DFT results

La$_{2}$ScZn [Imm2]
functional: r2SCAN
avg. Bader vol. (La): 30.6 Å^3
avg. Bader vol. (Sc): 21.9 Å^3
avg. Bader vol. (Zn): 30.1 Å^3

RbBaFe$_{2}$Br$_{8}$ [P$\bar{1}$]
functional: r²SCAN+U+rVV10
net magnetization: 0.00 μ_B/atom

Ni$_{6}$AlB$_{3}$ [Cmc2$_{1}$]
functional: r2SCAN
Im ε$_{inter}$ at ħω = 3 eV: 11
Im ε$_{inter}$ at ħω = 5 eV: 9.5

ZnScInS$_{4}$ [Imma]
functional: r²SCAN shifted to the HSE06 gap
n(0): 2.51
ε$_{inf}$: 6.31
refractive index n (λ = 589 nm): 2.69
long-wavelength Δn: 0.030
Δn at 589 nm: 0.046
direct optical absorption onset E$_{onset}$ at 1 μm⁻¹: 2.66 eV

Li$_{2}$Zn(CO$_{3}$)$_{2}$ [R$\bar{3}$]
functional: r2SCAN
Zn 3d orbital occupancy per atom: 10
occupied Zn 3d band center relative to the valence band maximum: -4.07 eV
C 2p orbital occupancy per atom: 1.4
occupied C 2p band center relative to the valence band maximum: -6.33 eV
O 2p orbital occupancy per atom: 4.9
occupied O 2p band center relative to the valence band maximum: -3.44 eV

PtCrSbO$_{6}$ [P4$_{2}$nm]
functional: r²SCAN+U
in-plane electron effective mass m*$_{ab}$: 0.83 m0
electron effective mass along the c axis: 9.1 m0

MgHfZr [I4mm]
functional: r2SCAN
Hf 5d orbital occupancy per atom: 3.2
band center ε_5d − E$_{F}$ of occupied Hf states: -1.56 eV
Zr 4d orbital occupancy per atom: 3.2
band center ε_4d − E$_{F}$ of occupied Zr states: -1.53 eV

MgHg2S3 [Imm2]
functional: r²SCAN+rVV10
effective hole mass parallel to a: 0.30 m0
hole effective mass along the c axis: 1.1 m0
hole eff. mass (b direction): 4.0 m0

Ni(IO$_{3}$)$_{2}$·4H$_{2}$O [P2$_{1}$/c]
functional: r²SCAN+rVV10
incompressibility: 27 GPa

CeSbTe [P4/nmm]
functional: r²SCAN+rVV10
maximum ρλ over the transport axes: 250 ×10⁻¹⁶ Ω m²

Cs$_{3}$Tl(SO$_{4}$)$_{2}$ [P$\bar{3}$m1]
functional: r²SCAN shifted to the HSE06 gap
n(0): 1.66
ε$_{inf}$: 2.74
refractive index n (λ = 589 nm): 1.67
long-wavelength Δn: 0.007
Δn at 589 nm: 0.007
Abbe number: 53

Rb$_{2}$NaNbS$_{4}$ [P$\bar{1}$]
functional: r²SCAN+rVV10
conduction-band effective mass: 2.20 m0

W$_{3}$RuIr$_{2}$ [P4/mmm]
functional: r2SCAN
mean Bader effective charge Q$_{B}$ of W: 0.80 e
mean Bader effective charge Q$_{B}$ of Ru: -0.60 e
mean Bader effective charge Q$_{B}$ of Ir: -0.91 e

Na2MgHfSe4 [P2/m]
functional: r2SCAN
principal EFG component V$_{zz}$ at the Mg site: 0.60 ×10²¹ V/m²
Mg quadrupolar asymmetry parameter η$_{Q}$: 0.02
Mg NQCC (absolute value): 2.91 MHz
highest NQR transition frequency for Mg: 0.873 MHz
principal EFG component V$_{zz}$ at the Hf site: -12.0 ×10²¹ V/m²
Hf quadrupolar asymmetry parameter η$_{Q}$: 0.04

BaInCl$_{3}$ [P2$_{1}$/m]
functional: r²SCAN+rVV10 shifted to the HSE06 gap
n(0): 1.91
ε$_{inf}$: 3.64
refractive index n (λ = 589 nm): 1.97
long-wavelength Δn: 0.030
Δn at 589 nm: 0.034
Abbe number: 20

Cs$_{2}$PbI$_{4}$ [C2/m]
functional: r²SCAN+rVV10
occupied I 5p band center relative to the valence band maximum: -1.15 eV